We ran optB88-vdW on rev-vdW-DF2 geometries on an ordered monolayer of the thiol C4H10S (R-SH → RS* + ½ H2, R = butyl) on (100) face of bare copper (coverage 3.94 molecules nm⁻², 1 per surface cell) (remark: not checked against measurements; noisy by about 0.05 eV) and found that its substrate work function before coating is 4.82 eV.